PBEsol gives HgZn7S7Te in Pm a Hill-averaged shear modulus GH of 28.86 GPa, an E_VRH of 76.17 GPa and a Poisson's ratio (Voigt–Reuss–Hill average) of 0.320.
PET-MAD-S 1.6 (machine-learned potential) gives Na₂AgCl₃ in Immm a Hill-averaged shear modulus GH of 14.18 GPa, an E_VRH of 37.53 GPa, a Poisson's ratio (Voigt–Reuss–Hill average) of 0.323, a polycrystalline longitudinal sound velocity of 4.065 km/s, a transverse elastic wave velocity in the polycrystal of 2.079 km/s and a Debye temperature from elastic constants of 247.7 K.